DFT results

Crystal; Case; Functional; Remark; Si 2p3/2 XPS binding energy referred to the vacuum level of the surface before adsorption and calibrated to a single measured peak [eV]; Si 2p3/2 binding energy shift relative to the substrate peak [eV]
(2×1)-reconstructed Si(100) surface with one Si–OH and one Si–H per dimer, all Si–OH on the same side of the row; "surface Si atom (bonded to O and 2 Si, and to F of the adsorbate; 1.5 Å below the adsorbate-free surface's top heavy atom) beside reacted hexafluorobutadiene (split into C4F5 (on Si) and F (on Si)), 0.85 nm⁻² coverage"; PBEsol ΔSCF on r²SCAN+rVV10 geometries; "its lab check passed, but had no case like this; other products may be lower"; 105.47; 1.76
(101)-oriented α-cristobalite SiO2 with a single-silanol surface concentration of 4.9 × 10¹⁴ cm⁻²; "surface Si atom (bonded to 4 O, and to N of the adsorbate; 1.2 Å below the adsorbate-free surface's top heavy atom) beside the adsorbed product of the step O-Hf(NEtMe)3* + N2H4 → O-Hf(NEtMe)2(NHNH2)* + HNEtMe (earlier: Hf(NEtMe)4 binds at O-H and loses NEtMe as HNEtMe), 0.61 nm⁻² coverage"; PBEsol ΔSCF on r²SCAN+rVV10 geometries; "its lab check passed, but had no case like this; the product may have lower forms"; 108.40; 0.00